{"formula": "C54-type TiSi2(010) covered by Ta(110)", "xc": "r2SCAN+rVV10", "remark": "this method failed its lab check", "work of separation [J/m²]": 4.48, "work of adhesion (at most twice the metal's surface energy) [J/m²]": 4.48, "contact angle [degrees]": 56}
{"formula": "SiC(110) (F-43m)/TbNiSb(110)", "xc": "r2SCAN+rVV10", "work of separation [J/m²]": 2.60, "shortest distance across [Å]": 2.02, "interface dipole [eV]": 1.41}